First-principles data

[DFT (r2SCAN)] Hf₂Li₃NpS₆ (space group C2/m): modulus of the Np atomic spin moment with SO coupling = 3.34 μ_B
[DFT (r2SCAN)] GeNi₂Pt₃ (space group Cmmm): modulus of the Pt atomic spin moment with SO coupling = 0.14 μ_B
[r2SCAN+U+rVV10] RbTl2MnCl6 (space group P21/c): modulus of the Mn atomic spin moment with SO coupling = 3.83 μ_B, net spin magnetisation including spin-orbit coupling = 4.00 μB per formula unit
[r2SCAN+U] F₁₀Hg₄Ni (space group C2/m): modulus of the Ni atomic spin moment with SO coupling = 1.75 μ_B
[r2SCAN+rVV10] Eu₂I₂Te (space group R3̄m): modulus of the Eu atomic spin moment with SO coupling = 6.88 μ_B, net spin magnetisation including spin-orbit coupling = 13.96 μB per formula unit
[DFT (r2SCAN)] Pd₄Pt (space group I4/m): modulus of the Pd atomic spin moment with SO coupling = 0.32 μ_B, modulus of the Pt atomic spin moment with SO coupling = 0.43 μ_B, net spin magnetisation including spin-orbit coupling = 1.62 μB per formula unit
[DFT (r2SCAN)] CoPt2 (space group I41/amd): modulus of the Co atomic spin moment with SO coupling = 2.27 μ_B, modulus of the Pt atomic spin moment with SO coupling = 0.35 μ_B, net spin magnetisation including spin-orbit coupling = 2.84 μB per formula unit
[r2SCAN+rVV10] K2InPuBr6 (space group P21/c): modulus of the Pu atomic spin moment with SO coupling = 4.63 μ_B, net spin magnetisation including spin-orbit coupling = 4.85 μB per formula unit